DFT results

Formula & Symmetry & System & Theory & Remark & ⟨ε_∞⟩ \\
\hline
ordered AlSb₀.₅As₀.₅ & P-4m2, #115 & superlattice with 1/1 periodicity & DFT-PBEsol & doubtful & 11.30 \\